{"compound": "intermediate of the gas-phase ligand exchange MoH2Cp2 + Al(CH3)3 → MoH2(CH3)Cp + Al(CH3)2Cp", "system": "singlet, both breaking and forming bonds present", "method": "ωB97X-D3(BJ)", "r(Al–C) for the bond made in the reaction [Å]": 2.18, "Mayer bond order of the Al–C bond formed in the reaction": 0.76}
{"compound": "hexagonal indium(III) nitride", "system": "nickel in an interstitial position (Ni_i), μi = μi(pure element) for every species", "method": "rev-vdW-DF2 with HSE06 band edges", "remark": "an unsure finite-size correction; a lower state may be missing; not checked against measurements", "defect formation enthalpy with the Fermi energy at midgap [eV]": 1.36, "q minimizing the formation energy E_f(q) at EF = Eg/2 above the VBM [e]": 2}
{"compound": "reaction Co(CH2CHCH2)(CO)3* → Co(CH2CHCH2)(CO)2* + CO* on Co/Si-terminated CoSi(100) precovered with 3.8 CO per nm²", "system": "lateral cell area: 1.56 nm²", "method": "harmonic transition-state theory on RPBE//rev-vdW-DF2", "remark": "the barrier may be too high, as the path starts above the reactants' lowest state; an earlier saddle may be higher", "log10(kf/s⁻¹) at 200 °C": 13.0, "log10(kf/s⁻¹) at 300 °C": 13.1, "log10(kf/s⁻¹) at 400 °C": 13.1, "decadic logarithm of the reactive sticking coefficient at 300 °C in the absence of blocking by the layer": -8.0}
{"compound": "single adsorbed Mo atom on Mo(110) surface-alloyed with Pt to 25% of the top layer", "method": "RPBE", "remark": "not checked against measurements; the added element's arrangement is assumed", "minimum activation energy for surface diffusion by hopping [eV]": 0.962, "exchange diffusion barrier with a surface atom [eV]": 0.935}
{"compound": "the reaction Rh(Cp)* → Rh(cyclo[CCHCHCHCH])* + H* on Si-terminated MnP-type RhSi(011) (axes b < a < c)", "method": "harmonic transition-state theory on optB88-vdW//rev-vdW-DF2", "remark": "the same calculation in rev-vdW-DF2 missed its lab check on barriers; the barrier may be too low, as DFT didn't follow the whole path", "log10(kf/s⁻¹) at 200 °C": -4.4, "log10(kf/s⁻¹) at 300 °C": -1.5, "log10(kf/s⁻¹) at 400 °C": 0.6, "log10 kb (s⁻¹ per site, unit coverages) at 300 °C": 1.7}
{"compound": "aqueous conversion of [LaCl(H2O)7]²⁺ (square antiprismatic, singlet) to [LaCl(H2O)8]²⁺ (tricapped trigonal prismatic, singlet)", "system": "balancing H2O in the liquid state", "method": "LC-ωPBE-D3(BJ)/SMD//B3LYP-D4 with no outer waters", "remark": "not checked against measurements", "ΔG° at 25 °C [kJ mol⁻¹]": 6.6}
{"compound": "a regular Ga-O bond near the interface of amorphous HfO2 on amorphous InGaZn4O7", "system": "2.1 Å into the amorphous InGaZn4O7 from interface 1, total charge 0, reaction: Ga-O + H2 → Ga-H + H-O", "method": "r²SCAN + transition-state theory with a kT/h prefactor", "remark": "one path at one site in one model; the products have a lower arrangement; not checked against measurements", "log10 kr (s⁻¹, ZPE-corrected, T = 125 °C)": 10.3, "log10 kr (s⁻¹, ZPE-corrected, T = 400 °C)": 11.6}
{"compound": "Ta on Mo's site beside a vacancy of Te in free-standing monolayer 2H-MoTe2", "method": "r²SCAN+rVV10", "remark": "a lower bound, as the guest's own compounds aren't counted; not checked against measurements", "energy of formation when neutral, molybdenum-rich, taking tantalum from its bcc crystal [eV]": 1.92, "energy of formation when neutral, tellurium-rich, taking tantalum from its bcc crystal [eV]": 1.59}